[optB88-vdW//r²SCAN+rVV10] bare TiN(100), inhibitor layer of benzaldehyde (bound by benzaldehyde → benzaldehyde*), 1.78 nm² cell (remark: r2SCAN+rVV10 missed its lab check on layers' densities and losses; some of the full layer's molecules are radicals): coverage at saturation, defined by site exhaustion or by further molecules gaining over 0.5 eV less than the first = 2.8 molecules per nm²
[RPBE//r²SCAN+rVV10] distorted cubic TaN(100), bare, inhibitor layer of pyridine (bound by pyridine → C5H4N* + ½ H2), slab cell with a surface area of 1.54 nm² (remark: r2SCAN+rVV10 missed its lab check on layers' densities and losses; its electronic state is in doubt; r2SCAN+rVV10's magnetism here may be an artefact): coverage at saturation, defined by site exhaustion or by further molecules gaining over 1.5 eV less than the first = 3.9 molecules per nm²